At the LDA level, AlWBa<sub>2</sub>O<sub>6</sub> [Fm-3m] shows a D(E) averaged from about 0.4 eV below to about 0.4 eV above E<sub>F</sub> of 0.436 states/eV per atom.
At the MS1 level, SnZnIrSr [R3m] shows a D(E) averaged from about 0.4 eV below to about 0.4 eV above E<sub>F</sub> of 0.425 states/eV per atom.
According to GGA-PBEsol, NiCoZr<sub>2</sub>Ge<sub>2</sub> [P-4m2] has a D(E) averaged from about 0.4 eV below to about 0.4 eV above E<sub>F</sub> of 0.708 states/eV per atom, a spin polarization near the Fermi level of -2.91 %, a maximum local spin moment of 0.368 μB and a ΔE<sub>mix</sub> vs. P4/nmm ZrCoGe and P4/nmm ZrNiGe of 11.66 meV atom⁻¹.
According to GGA-PBEsol, neutral Pt on the Co site (Pt<sub>Co</sub>) (next to 2 Co, 8 Cu and 2 Pt) in Cu<sub>5</sub>PtCo<sub>2</sub> [Cmmm] (32-site supercell) has a D(E) averaged from about 0.4 eV below to about 0.4 eV above E<sub>F</sub> of 0.881 states/eV per atom, a spin polarization near the Fermi level of -61.53 %, a total spin magnetic moment of the cell of 12.11 μB and a maximum local spin moment of 1.664 μB.
At the GGA-PBEsol level, GaMg<sub>3</sub> [Pmmn] (remark: doubtful) shows a D(E) averaged from about 0.4 eV below to about 0.4 eV above E<sub>F</sub> of 0.408 states/eV per atom.
According to GGA-PBEsol, Ti5Nb5Si6 [Cm] has a D(E) averaged from about 0.4 eV below to about 0.4 eV above E<sub>F</sub> of 0.787 states/eV per atom.
According to v2-sregTM, Ru-site Pd (Pd<sub>Ru</sub>) (site 7 of 9) in Ir<sub>7</sub>Ru<sub>9</sub> [P3m1] (11.1% Pd substitution) has a D(E) averaged from about 0.4 eV below to about 0.4 eV above E<sub>F</sub> of 0.986 states/eV per atom.
At the GGA-PBEsol level, a neutral Sb vacancy defect (Vac<sub>Sb</sub>) in Ni<sub>4</sub>YSb<sub>2</sub> [P4<sub>2</sub>/mnm] (28-site supercell) shows a D(E) averaged from about 0.4 eV below to about 0.4 eV above E<sub>F</sub> of 0.811 states/eV per atom.
According to GGA-PBEsol, Mo substituting for Ta in Ta4AlSi [P4/mcc] (1 in 16) has a D(E) averaged from about 0.4 eV below to about 0.4 eV above E<sub>F</sub> of 0.616 states/eV per atom.
According to HSE06, neutral Pd on the Sr site (Pd<sub>Sr</sub>) in InPdSr [P31m] (27-site supercell) has a D(E) averaged from about 0.4 eV below to about 0.4 eV above E<sub>F</sub> of 0.416 states/eV per atom.
According to vdW-DF2, Ta<sub>7</sub>YSe<sub>4</sub> [Amm2] (dopant pair: middle) has a D(E) averaged from about 0.4 eV below to about 0.4 eV above E<sub>F</sub> of 0.603 states/eV per atom.
According to LDA, Te-site Se (Se<sub>Te</sub>) (site 3 of 3) in zirconium tritelluride (ZrTe<sub>3</sub>) [P2<sub>1</sub>/m] (site fraction 1/24) has a D(E) averaged from about 0.4 eV below to about 0.4 eV above E<sub>F</sub> of 0.337 states/eV per atom.
At the HSE06 level, Pd-site Ag (Ag<sub>Pd</sub>) in Al<sub>2</sub>PdPtZr<sub>2</sub> [P-6m2] (site fraction 1/6) (remark: doubtful: the cells may differ in a second way, such as a distortion that only some of them made, so their differences needn't come from the stated change) shows a D(E) averaged from about 0.4 eV below to about 0.4 eV above E<sub>F</sub> of 0.536 states/eV per atom.
According to rev-vdW-DF2, Ta-site Al (Al<sub>Ta</sub>) in 2H-tantalum(IV) selenide [P6<sub>3</sub>/mmc] (site fraction 1/8) (remark: doubtful: the cells may differ in a second way, such as a distortion that only some of them made, so their differences needn't come from the stated change) has a D(E) averaged from about 0.4 eV below to about 0.4 eV above E<sub>F</sub> of 0.585 states/eV per atom.
At the AM05 level, Si-site Sb (Sb<sub>Si</sub>) in Hf<sub>3</sub>Si<sub>2</sub> [P4/mbm] (site fraction 1/12) shows a D(E) averaged from about 0.4 eV below to about 0.4 eV above E<sub>F</sub> of 0.651 states/eV per atom.
According to HSE06, a neutral Ni vacancy in Ni2Si3 [P63/mmc] (40-atom cell) has a D(E) averaged from about 0.4 eV below to about 0.4 eV above E<sub>F</sub> of 0.221 states/eV per atom.